First-principles data

compound; case; functional; net spin within the atom's Voronoi cell [electrons]; s-orbital spin population in the atom's PAW sphere [electrons]; Np↑ − Np↓ in the atom's PAW sphere [electrons]; d contribution to the site's PAW-sphere spin magnetisation [electrons]
Si; pair made of a Cr interstitial defect and substitutional B, charge 0, spin 5/2, about C3v symmetry, nucleus: Si with 4 Si at 2.35 to 2.36 Å, 4.61 Å from the atom with the most spin, mean of 3 alike; hybrid DFT (HSE06); 0.009; 0.002; 0.001; 0.001